Compound & Space group & Case & Theory & Remark & Substitutional energy [eV] \\
\hline
Zn2Ga & I4/mmm & In substituting for Ga, 1 in 9 & HSE06 & - & 0.2 \\
trigonal C₃Hf₂V & P3̄m1 & Ge_C defect (next to 3 Hf and 3 V), 1 out of 12 & MS-PBEl & - & 2.0 \\
Cd2Hg3Zn3Te8 & P-4 & Ga substituting for Zn (site 2 of 2), 1 in 6 & PBEsol & doubtful & 0.5 \\
rhombohedral NiO₃Sn & R3c & Cu_Ni defect, 1 out of 8 & mBEEF & doubtful: it includes the strain energy of another functional's geometry & 1.6 \\
B2 TiRu & Pm-3m & Cd substituting for Ti, 1 in 16 & rev-vdW-DF2 & doubtful: it includes the strain energy of another functional's geometry & 2.2 \\
HfCuGaAl & Pmmm & Zn substituting for Ga, 1 in 8 & SevenNet-l3i5 (machine-learned potential) & - & 0.4 \\
Nb3In & Pm-3n & W substituting for Nb, 1 in 24 & optB86b-vdW & doubtful: it includes the strain energy of another functional's geometry & 0.6 \\
monoclinic C₅Hf₂Ti₆ & Cm & substitutional vanadium impurity at the hafnium site (4-fold site), 1 out of 4 & HSE06 & - & 0.3 \\
monoclinic C₄GaTi₈ & C2/m & Sc_Ti defect (site 2 of 2), 1 out of 16 & PET-OMat-S (machine-learned potential) & - & 0.3 \\
orthorhombic AlB₄Cr₂V & Pmmm & Zr_V defect, 1 out of 4 & optB86b-vdW & doubtful: it includes the strain energy of another functional's geometry & 0.8 \\
cubic perovskite CsCdF3 & Pm-3m & Al substituting for Cd, 1 in 7 & LDA & doubtful: it includes the strain energy of another functional's geometry & -3.6 \\
monoclinic AgAs₂ & P2₁/c & Cu_Ag defect, 1 out of 8 & r2SCAN+SOC & - & 0.0 \\
orthorhombic IrLa₂Mg₄Rh & Amm2 & Li_Mg defect (next to 2 Ir, 5 La, 4 Mg and 1 Rh), 1 out of 12 & r2SCAN & - & 0.5 \\
monoclinic InSnSr₂ & P2₁/m & Ca_Sr defect (next to 4 In and 3 Sn), 1 out of 16 & SOGGA & doubtful: it includes the strain energy of another functional's geometry & 0.1 \\
ScGa3Al3N7 & Cm & Ge substituting for Al (site 2 of 3), 1 in 9 & SOGGA & doubtful: it includes the strain energy of another functional's geometry & 3.4 \\
monoclinic BrCl₂OTa & C2/m & Se_Cl defect (2-fold site), 1 out of 12 & HSE06+D3(BJ) & - & 2.5 \\
monoclinic BiClO₂Pb & P2₁/m & As_Bi defect, 1 out of 8 & HSE06 & - & 0.5 \\
ε-Al₈Fe₅ & - & Zn_Fe defect (13-fold site), 1 out of 10 & PBEsol & - & 0.4 \\
monoclinic Ge₇S₂Se₂Te₃ & Cm & Sb_Ge defect (site 6 of 7), 1 out of 28 & r2SCAN+SOC & doubtful: it includes the strain energy of another functional's geometry & 0.8 \\
monoclinic Ge₃Si₅Ta₂Ti₆ & Pm & Zr_Ta defect (next to 3 Ge, 5 Si, 2 Ta and 2 Ti), 1 out of 4 & r2SCAN & - & -0.7 \\
monoclinic Al₈As₃PSb₄ & Pm & Sn_Al defect (site 7 of 8), 1 out of 16 & PET-OMat-S (machine-learned potential) & - & 0.9 \\
tetragonal ordered Mg₀.₂₅Cd₀.₇₅S & P4̄m2 & Se_S defect (next to 2 Cd and 2 Mg), 1 out of 16 & r2SCAN & - & 0.3 \\
AgGa2Se4 & P-42m & Cd substituting for Ag, 1 in 4 & SevenNet-l3i5 (machine-learned potential) & - & -1.4 \\
rhombohedral Li₇O₆Ta & R3 & Pt_Li defect (site 1 of 3), 1 out of 28 & AM05 & doubtful: it includes the strain energy of another functional's geometry & 6.2 \\
Ge4SeTe3 & Cm & Sb substituting for Te (site 2 of 2), 1 in 9 & r2SCAN & - & 0.6 \\
A15 GeMo₃ & - & Sn_Mo defect, 1 out of 24 & HSE06 & doubtful: it includes the strain energy of another functional's geometry & 3.1 \\
monoclinic Mg₃Pb₅S₇Se & Cm & Cl_S defect (site 7 of 7), 1 out of 21 & r2SCAN+rVV10 & - & -0.3 \\
monoclinic AuSn₂ & C2/c & Bi_Sn defect, 1 out of 16 & TM & doubtful: it includes the strain energy of another functional's geometry & 0.5 \\
HfCu4Al & F-43m & Au substituting for Cu, 1 in 16 & SevenNet-0 (machine-learned potential) & - & -0.1 \\
T′-CuLa₂O₄ & - & Mo_La defect, 1 out of 10 & PBEsol & - & 4.4 \\
V7Rh & Im-3m & Ru substituting for Rh, 1 in 4 & TM & doubtful: it includes the strain energy of another functional's geometry & 0.0 \\
rhombohedral O₆SnSr₄ & R3̄c & Pb_Sn defect, 1 out of 4 & SevenNet-l3i5 (machine-learned potential) & - & 2.5 \\